NiAl (space group P-6m2) (on the lattice of NiPt) was studied in PBE, where its density of states within about 0.2 eV of the Fermi level equals 0.543 states/eV per atom, its mean Fermi velocity equals 4.589 10⁵ m/s and its largest spin moment on one atom equals 0.000 μB.

zinc-blende FeN (space group F$\bar{4}$3m) (+1.5% biaxial strain parallel to (001), zero out-of-plane strain) was studied in LDA, where its density of states within about 0.2 eV of the Fermi level equals 0.656 states/eV per atom, its mean Fermi velocity equals 3.663 10⁵ m/s, its energy relative to the unstrained cell equals 8.309 meV/atom and its mean in-plane stress, positive in tension equals 9.529 GPa.